First-principles data

When half-Heusler NiZrGe [F$\bar{4}$3m] is calculated with r²SCAN+rVV10, the atomic volume is 17 Å3/atom.
When an isolated sheet of HfSHBr [R3m] (1 layer thick) is calculated with r²SCAN+D3(BJ), the electron band mass is 2.20 m_e.